First-principles data

* unpassivated, adsorbate-free Si(001) surface, 2×1, reaction PH3(g) → PH2* + H* (dissociative adsorption) at the two atoms of one dimer (bare Ge and bare Ge), 2.36 nm² supercell: transition-state theory on rev-vdW-DF2//r²SCAN+rVV10 (remark: r2SCAN+rVV10 missed its lab check on barriers; the adsorbed state is at another site) lg(k/s⁻¹), adsorbed state → TS, at 400 °C 4.9, lg(k/s⁻¹), adsorbed state → TS, at 600 °C 6.6, lg(k/s⁻¹), adsorbed state → TS, at 800 °C 7.7, lg(k/s⁻¹), adsorbed state → TS, at 1000 °C 8.5
* α-cristobalite SiO2(101) with 4.9 single silanols per nm², reaction O-Sn(NMe2)3* + OH → O-Sn(NMe2)2(NMeCH2)* + H2O (hydrogen abstraction by a radical; following O-H* + Sn(NMe2)4 → O-Sn(NMe2)3* + HNMe2; the grafted Sn is bonded to one O of the surface), 1.63 nm² cell: transition-state theory on RPBE//r²SCAN+rVV10 (remark: not checked against measurements; depends on whether the radical takes a hydrogen bond; the products lie above the transition state; the surface has already gained unpaired spins) lg(k/s⁻¹), adsorbed state → TS, at 100 °C 7.7, lg(k/s⁻¹), adsorbed state → TS, at 200 °C 8.6, lg(k/s⁻¹), adsorbed state → TS, at 300 °C 9.2, lg(k/s⁻¹), adsorbed state → TS, at 400 °C 9.7
* unpassivated, adsorbate-free Si(001) surface, 2×1, reaction SiH2Cl2(g) → SiHCl2* + H* (dissociative adsorption) at neighbouring atoms of two dimers in one row (bare Si and bare Si), 2.36 nm² supercell: transition-state theory on r²SCAN+rVV10 (remark: this method missed its lab check on barriers; the path was followed in a higher electronic state) lg(k/s⁻¹), adsorbed state → TS, at 800 °C 10.8, lg(k/s⁻¹), adsorbed state → TS, at 1000 °C 11.0
* 4H-SiC(000-1) with bilayer-height steps and H termination away from the reaction site, reaction F* + H* → HF(g) (recombinative desorption) at an atom of a step's edge and the lower terrace's nearest (Si-F and C-H), 2.62 nm² supercell: transition-state theory on HSE06-D3(BJ)//r²SCAN+rVV10 (remark: r2SCAN+rVV10 missed its lab check on barriers; a state with two lone dangling bonds may have a lower, spin-polarized form; the products lie above the transition state; the saddle may be that of another motion) decadic logarithm of the kinetic constant for passing over the barrier, k in s⁻¹, at 1100 °C -3.4, decadic logarithm of the kinetic constant for passing over the barrier, k in s⁻¹, at 1350 °C -0.7, decadic logarithm of the kinetic constant for passing over the barrier, k in s⁻¹, at 1600 °C 1.3
* otherwise clean GaN(10-10) surface, reaction H* + H* → H2(g) (recombinative desorption) at two top atoms that surface each other across a trough (Ga-H and N-H), 1.32 nm² supercell: transition-state theory on rev-vdW-DF2//r²SCAN+rVV10 (remark: r2SCAN+rVV10 missed its lab check on barriers) decadic logarithm of the kinetic constant for passing over the barrier, k in s⁻¹, at 700 °C 6.7, decadic logarithm of the kinetic constant for passing over the barrier, k in s⁻¹, at 900 °C 7.8, decadic logarithm of the kinetic constant for passing over the barrier, k in s⁻¹, at 1100 °C 8.6
* β-Si3N4(0001) with 6.0 NH2 and 6.0 NH per nm², etch step (*N)2(*NH)Si(OH) + HF(g) + H2O(g) → (*N)2SiF(OH)···*NH2 + H2O(g) (HF adding across the Si-N back bond (to *NH), with H2O as the proton's relay), 1.50 nm² cell: transition-state theory on r²SCAN+rVV10 (remark: this method missed its lab check on barriers; the products lie above the transition state) log₁₀[k(25 °C)/s⁻¹] for reaction from the adsorbed complex -8.0, log₁₀[k(250 °C)/s⁻¹] for reaction from the adsorbed complex 0.5, log₁₀[k(600 °C)/s⁻¹] for reaction from the adsorbed complex 5.0
* bare (0001) surface of α-Al₂O₃, reaction NH3 → NH2* + H* (dissociative adsorption), 1.37 nm² supercell: transition-state theory on r²SCAN+rVV10 (remark: this method missed its lab check on barriers) lg(k/s⁻¹), adsorbed state → TS, at 100 °C 0.6, lg(k/s⁻¹), adsorbed state → TS, at 200 °C 2.8, lg(k/s⁻¹), adsorbed state → TS, at 300 °C 4.3, lg(k/s⁻¹), adsorbed state → TS, at 400 °C 5.4
* otherwise bare Si(001)-2×1 surface with a full top layer of Ge atoms, reaction As (second layer) + Ge (top layer) → As (top layer) + Ge (second layer) (direct exchange between the top two layers; the two bonded atoms swap places directly, with no adatom or vacancy to help), 2.36 nm² supercell: transition-state theory on rev-vdW-DF2//r²SCAN+rVV10 (remark: not checked against measurements; its electronic state is in doubt) decadic logarithm of the kinetic constant for passing over the barrier, k in s⁻¹, at 400 °C 3.7, decadic logarithm of the kinetic constant for passing over the barrier, k in s⁻¹, at 600 °C 5.9, decadic logarithm of the kinetic constant for passing over the barrier, k in s⁻¹, at 800 °C 7.3, decadic logarithm of the kinetic constant for passing over the barrier, k in s⁻¹, at 1000 °C 8.2
* bare Pt(111), reaction RuO4 → RuO3* + O* (dissociative adsorption), 1.07 nm² cell: transition-state theory on r²SCAN+rVV10 (remark: this method missed its lab check on barriers; a structure isn't fully relaxed) lg(k/s⁻¹), adsorbed state → TS, at 100 °C 4.3, lg(k/s⁻¹), adsorbed state → TS, at 200 °C 6.0, lg(k/s⁻¹), adsorbed state → TS, at 300 °C 7.1, lg(k/s⁻¹), adsorbed state → TS, at 400 °C 7.8
* Ge(100) (2×1) surface with two H per dimer, one on each dimer atom, reaction Ge-H* + InMe3 → Ge-InMe2* + CH4 (ligand exchange on a hydrogen-ended surface), 1.28 nm² supercell: transition-state theory on HSE06-D3(BJ)//r²SCAN+rVV10 (remark: not checked against measurements) lg(k/s⁻¹), adsorbed state → TS, at 300 °C 4.8, lg(k/s⁻¹), adsorbed state → TS, at 400 °C 5.9
* hydroxylated monoclinic HfO2(001), with 7.6 bridging OH per nm², etch step *Hf + *OH + HI(g) → *Hf-I + H2O(g) (HI turning OH into H2O), 1.06 nm² cell: transition-state theory on HSE06-D3(BJ)//r²SCAN+rVV10 (remark: not checked against measurements; a barrierless path may exist; the products lie above the transition state) log10 of the rate coefficient in s⁻¹ for crossing the activation barrier from the adsorbed state, 25 °C 10.0, log10 of the rate coefficient in s⁻¹ for crossing the activation barrier from the adsorbed state, 250 °C 10.8, log10 of the rate coefficient in s⁻¹ for crossing the activation barrier from the adsorbed state, 600 °C 11.2
* clean GaN(10-10) surface, reaction Be (adatom) + Ga (top layer) → Be (top layer) + Ga (adatom) (an adatom's exchange into the top layer), 1.32 nm² supercell: transition-state theory on HSE06-D3(BJ)//r²SCAN+rVV10 (remark: not checked against measurements) decadic logarithm of the kinetic constant for passing over the barrier, k in s⁻¹, at 700 °C 10.6, decadic logarithm of the kinetic constant for passing over the barrier, k in s⁻¹, at 900 °C 11.0, decadic logarithm of the kinetic constant for passing over the barrier, k in s⁻¹, at 1100 °C 11.3